First-principles data

| Compound | Case | Functional | Remark | TS distance between the H and N atoms that become bonded [Å] | TS distance between the Ni and N atoms that become bonded [Å] | TS bond length of the N–H bond that is cleaved [Å] | R(Ni-N) in the transition-state geometry, shorter of the two bonds broken [Å] | R(Ni-N) in the transition-state geometry, longer of the two bonds broken [Å] | Lower bound on the size of the imaginary frequency along the reaction coordinate at the TS [cm-1] |
|---|---|---|---|---|---|---|---|---|---|
| OH-terminated α-cristobalite SiO₂(101), 4.9 single SiOH/nm² | reaction O-Ni(iPr-amd)* + N2H4 → O-Ni(NHNH2)* + HiPr-amd (co-reactant's ligand exchange; following O-H* + Ni(iPr-amd)2 → O-Ni(iPr-amd)* + HiPr-amd; the grafted Ni is bonded to one O and one OH of the surface; iPr-amd = N,N'-diisopropylacetamidinato), surface cell area 1.63 nm² | r²SCAN+rVV10 | the reference surface isn't in its lowest form; the reference surface relaxed to a lower form; the surface rearranged as it relaxed | 1.29 | 1.84 | 1.28 | 1.91 | 2.94 | 1022 |